DFT results

MACE-MPA-0 (machine-learned potential) predicts that Ni3Al4 (C2/m) has a Hill shear modulus of 55.44 GPa and a VRH Young's modulus of 148.2 GPa. GGA-PBEsol gives InGaAsP (Pmm2) a lattice constant a of 4.064 Å, a b-axis length of 4.073 Å and a c-axis length of 17.36 Å. r²SCAN predicts that a neutral vacancy on the Se sublattice (next to 1 Ga and 3 In) in ScInGa2Se6 (P-3m1) (40-atom cell) has an electronic density of states near the Fermi level (within about 0.4 eV) of 0.273 states/eV per atom. GGA-PBEsol predicts that NiIrGe (001) (P4/nmm) (18.3 Å film) has a theoretical bandgap energy of 0.00 eV. rev-vdW-DF2 gives NiPt3O8 (P-3m1) an effective mass of electrons of 1.82 m0. revTPSS gives Sr2TiVO6 (P4/mmm) (remark: doubtful: the smearing may have much effect on the result) a magnetization M of 0.10 Bohr magnetons per atom. GGA-PBE predicts that TiTaGeSi3 (100) (C2) (8.5 Å film) has a theoretical bandgap energy of 0.00 eV. GGA-PBE gives Na3PSe4 (100) (P-421c) (11.1 Å film) a surface energy of 0.21 J m-2. GGA-PBE gives InAlAsSb (Pmm2) a V/N of 29.6 Å³ per atom. r²SCAN gives ScIn3N4 (Pm-3m) a density of 7.489 g/cm³, an average nearest-neighbor distance of 2.311 Å, a lattice constant a of 4.622 Å, an average distance from Sc to its 6 nearest neighbors of 2.311 Å and an average distance from In to its 6 nearest neighbors of 2.311 Å. GGA-PBE gives Mg2SnO4 (100) (Pbam) (7.8 Å film) an average nearest-neighbor distance of 2.002 Å, a distance between the top and bottom atomic planes of the slab of 7.356 Å and a shortest interatomic distance of 1.972 Å. GGA-PBE gives a slab cut parallel to the (11-20) plane of MoN (about 7 Å thick, with Nb for the outermost Mo) a density of states at the Fermi level of 0.556 states/eV per atom. TASK predicts that a B-for-C substitution (next to 3 Si and 1 Ti) in HfTi2Si3C6 (P31m) (16.7% B) has a total magnetic moment per cell of 0.997 μ_B and a highest spin moment of any atom of 0.234 μ_B. GGA-PBE gives L12 Ni3Fe (111) (Pm-3m) (4.0 Å film) a magnetization M of 1.16 Bohr magnetons per atom. GGA-PBE predicts that a Cu-for-Pd substitution in PdCd3 (Pm-3m) (1 in 8) (remark: doubtful) has an electronic density of states near the Fermi level (within about 0.4 eV) of 0.314 states/eV per atom. r²SCAN gives TaNb5O15 (P1) (remark: doubtful) an effective mass of electrons of 2.11 m0. GGA-PBE gives Al substituting for Si in Cr3Si (Pm-3n) (1 in 8) an electronic density of states near the Fermi level (within about 0.4 eV) of 0.688 states/eV per atom. GGA-PBE gives Sc4InN5 (I4/mmm) a V/N of 11.8 Å³ per atom. MACE-MPA-0 (machine-learned potential) gives MgCd2ZnTe2Se2 (P1) a V/N of 30.8 Å³ per atom. LDA predicts that a sheet of TiAsI (P3m1) (1 layer) (remark: doubtful) has an IP of 5.61 eV. GGA-PBEsol predicts that WGeSi (110) (I4mm) (9.2 Å film) has an average nearest-neighbor distance of 2.544 Å, a distance between the top and bottom atomic planes of the slab of 7.273 Å and a shortest interatomic distance of 2.492 Å. PBE+D3(BJ) gives a 2D sheet of WMoTe4 (Pmn21) (2 layers) an electronic density of states near the Fermi level (within about 0.2 eV) of 0.228 states/eV per atom. r²SCAN predicts that ZrSi2-type HfSi2 (001) (3.6 Å film) (remark: doubtful) has an electronic density of states near the Fermi level (within about 0.2 eV) of 0.575 states/eV per atom. MS2 predicts that a Ba-for-Rb substitution in RbCl (Cmmm) (under -1.2% of biaxial strain in the (110) plane, 25% Ba) has a highest spin moment of any atom of 0.129 μ_B. AM05 predicts that rutile GeO2 (110) (9.4 Å film) (remark: doubtful: it includes the strain energy of another functional's geometry) has a surface energy of 1.03 J m-2. PET-OMAD-S (machine-learned potential) predicts that TaNbP2 (Pc) has a Hill shear modulus of 101.2 GPa, a VRH Young's modulus of 257.6 GPa, a max. Γ phonon freq. (computed cell) of 396.8 1/cm and an excess enthalpy over a mechanical mixture of I41md NbP and I41md TaP of -2.270 meV/atom. revPBE gives Al2PAs (11-20) (R3m) (9.9 Å film) an IP of 5.41 eV. GGA-PBE gives FeSi-type MnSi (001) (9.1 Å film) an electronic density of states near the Fermi level (within about 0.2 eV) of 0.553 states/eV per atom, a degree of spin polarisation around E_F of -35.19 % and a highest spin moment of any atom of 2.668 μ_B. GGA-PBEsol predicts that a neutral vacancy on the Ti sublattice in a sheet of TiSSe (36-atom cell) has a distance between the outermost atomic planes of 3.062 Å, a mean radial displacement of the defect's first coordination shell (positive outward) of 0.093 Å and a largest atomic shift in the host crystal of 0.268 Å. GGA-PBE gives Na3LiC4 (Pmm2) (remark: doubtful: the cell and its end members may not have kept one structure) an excess enthalpy over a mechanical mixture of Immm LiC and Immm NaC of 36.80 meV/atom. vdW-DF-cx gives Nb4AlC3 (P63/mmc) an electronic density of states near the Fermi level (within about 0.4 eV) of 0.291 states/eV per atom. HSEsol gives a Ce-for-Sc substitution (site 1 of 2) in Sc2InAlO6 (R3) (1 in 8) a theoretical largest gap near E_F of 3.347 eV, a theoretical energy of the lowest unoccupied state relative to the highest occupied state of 1.739 eV, a total magnetic moment per cell of 0.999 μ_B and a highest spin moment of any atom of 0.956 μ_B.